Computed values

ordered Sn0.5Ge0.4375Si0.0625 (P1), lead-for-tin substitution (site 3 of 8), 1 in 16 | BEEF-vdW (remark: doubtful: it includes the strain energy of another functional's geometry) | substitution energy: 0.6 eV
Ba2SrTaO6 (C2/m) | DFT-PBEsol | volume: 16 Å³/atom